With r²SCAN, we obtain for Cu impurity at the bcc-Mo Σ19(116)[11̄0] STGB (replacing the least crowded molybdenum atom, one solute atom for every 0.61 nm²) (remark: this method missed its lab check) a segregation energy from a substitutional site in bulk Mo (negative if bound) of -0.35 eV.